Calculated properties

HfMo2TiN2 (No. 6) / r2SCAN+SOC / volume 12.7 Å³ per atom
Ti3Zn2Al (No. 123) / LDA / volume 14.6 Å³ per atom
ZrIrPtAu (No. 47) / PET-OMat-S (machine-learned potential) / volume 16.8 Å³ per atom
CuGa3As2Te2 (No. 115), +0.5% (110) biaxial strain / LDA / volume 24.2 Å³ per atom
La2C2N4IBr (No. 6) / PBEsol / volume 17.2 Å³ per atom
Au2AgIn (No. 119) / SevenNet-0 (machine-learned potential) / volume 19.0 Å³ per atom
Be2HgZnSe4 (No. 8) / PBEsol / volume 20.9 Å³ per atom
Cd4MgZnSe5Te (Cm), -1% biaxial strain in the (001) plane / PBEsol / volume 27.6 Å³ per atom
TiZn5 (No. 10) / r²SCAN / volume 14.4 Å³ per atom
ZrGe2N4 (No. 160) / PBEsol / volume 11.3 Å³ per atom
ordered Hf0.75Ti0.25N (No. 139) / HSE12s / volume 11.0 Å³ per atom
Sc4SnC2Se (No. 187) / PBEsol / volume 16.9 Å³ per atom
ordered AgCl0.75Br0.25 (No. 121), -0.75% strain applied along the [001] axis / r²SCAN / volume 27.7 Å³ per atom
CsAlC2S6 (R-3) / HSE06 / volume 24.5 Å³ per atom
RbBa2TaO5 (No. 71) / r²SCAN / volume 17.8 Å³ per atom
ordered Al0.5In0.5Se2 (No. 12) / r2SCAN+rVV10 / volume 24.3 Å³ per atom
Mg2ZnN2 (No. 139), external pressure of 12 GPa / r²SCAN / volume 10.9 Å³ per atom
Sc3CuGa5 (No. 189) / r²SCAN / volume 17.0 Å³ per atom
ScInAl2O6 (No. 164) / PBEsol / volume 10.6 Å³ per atom
ScZr3N (No. 221) / PET-OMAD-S (machine-learned potential) / volume 18.3 Å³ per atom
HfSc3Ir2 (No. 42) / PBEsol / volume 19.5 Å³ per atom
V2CuS4 (No. 44), external pressure of 20 GPa / PBEsol / volume 13.5 Å³ per atom
Na2CdTiO4 (No. 82) / r2SCAN+D3(BJ) / volume 14.7 Å³ per atom
ordered Sc0.75In0.25N (No. 47), -1.2% (010) biaxial strain / PET-OMat-S+D3(BJ) (machine-learned potential) / volume 11.4 Å³ per atom